BiF12MgSb in P1, #1, (001) in-plane biaxial strain of -1.5% by r2SCAN+D3(BJ) -> energy relative to the unstrained cell 1.175 meV/atom, mean in-plane stress, positive in tension -0.959 GPa
HfSb2 in P4/nmm, #129, +6.75% [110]/[001] shear strain by PET-OMAD-S (machine-learned potential) -> energy relative to the unstrained cell 14.61 meV/atom, shear stress 2.841 GPa
AsNiSc in F-43m, #216, (001) in-plane biaxial strain of -0.5% by AM05 -> energy relative to the unstrained cell 0.625 meV/atom, mean in-plane stress, positive in tension -1.277 GPa
wurtzite CSi, (11-20) in-plane biaxial strain of +1.5% by DFT-PBEsol -> energy relative to the unstrained cell 7.221 meV/atom, mean in-plane stress, positive in tension 7.974 GPa